Simulation summary

With DFT-r2SCAN, we obtain for Bi3AuO7 [C2221] a Fermi-level density of states of 0.15 per eV per atom.
With DFT-r2SCAN, we obtain for InScSr [P4/nmm, No. 129] an average Bader charge of Sr of 1.29 e, an average Bader charge of Sc of 1.34 e and an average Bader charge of In of -2.63 e.
With DFT-r2SCAN, we obtain for Ir4Ti5V [Pmma, No. 51] a magnetization M of 0.00 Bohr magnetons per atom.
Calculations on BaS2Sr [P4/nmm, No. 129] with r2SCAN with spin–orbit coupling yield a valence-band spin splitting of 0.00 meV, a k-linear spin-splitting coefficient of the valence band of 0.00 eV Å, a conduction-band spin splitting of 0.00 meV and a spin-splitting parameter α of the conduction band of 0.00 eV Å.